Simulation summary

MgZnS2 (space group P3m1) was studied in HSE06+BSE, where its n at 589 nm including e–h interaction equals 2.398.

cesium lutetium oxide (CsLuO₂) (space group P6₃/mmc) was studied in HSE06+BSE, where its n at 589 nm including e–h interaction equals 2.040.

LaPbSbO₆ (space group P312) (+2% (112̄0) biaxial strain) was studied in HSE06+BSE, where its n at 589 nm including e–h interaction equals 2.105.

Within HSE06+BSE, YBiO₂S (space group P3m1) is found to have a n at 589 nm including e–h interaction of 2.808.

Within HSE06+BSE, 3C-SiC (space group F-43m) (+1% biaxial strain in the (111) plane, other dimensions held) is found to have a n at 589 nm including e–h interaction of 2.770. Experimentally, unstrained SiC (cubic, F-43m) has a refractive index of 2.65 (at 589 nm).

Within HSE06+BSE, ordered Mg₀.₅Cd₀.₅S (space group R3m) is found to have a n at 589 nm including e–h interaction of 2.478.

Within HSE06+BSE, B₅N₄P (space group I4̄) (uniaxial strain ∥ [001]: +1.6%) is found to have a n at 589 nm including e–h interaction of 2.405.

Within G0W0+BSE, BAl₂N₃ (space group Cmc2₁) is found to have a n at 589 nm including e–h interaction of 2.157.

Within G0W0+BSE, TlInCd2F4Cl2 (space group I4mm) (at 4 GPa) is found to have a n at 589 nm including e–h interaction of 1.925.

magnesium zinc oxide (MgZn₂O₃) (space group P6₃mc) was studied in HSE06+BSE, where its n at 589 nm including e–h interaction equals 2.071.

Within HSE06+BSE, ordered Sn₀.₅Ge₀.₅O₂ (space group I4₁md) is found to have a n at 589 nm including e–h interaction of 2.015.

KHS (space group P2₁/m) was studied in HSE06+BSE, where its n at 589 nm including e–h interaction equals 1.949.

Within G0W0+BSE, BeS (space group Fm-3m) is found to have a n at 589 nm including e–h interaction of 3.079.

ZnGa₂SiN₄ (space group I4̄2m) (keeping the ZnIn₂SiN₄ lattice) was studied in G0W0+BSE, where its n at 589 nm including e–h interaction equals 2.517.

zincblende GaN was studied in HSE06+BSE, where its n at 589 nm including e–h interaction equals 2.548. In experiments on GaN (F-43m), the refractive index is 2.3 (zinc blende, infrared).

Within HSE06+BSE, chalcopyrite MgSiN2 (space group I-42d) (+3% biaxial strain in the (001) plane, other dimensions held) is found to have a n at 589 nm including e–h interaction of 2.189.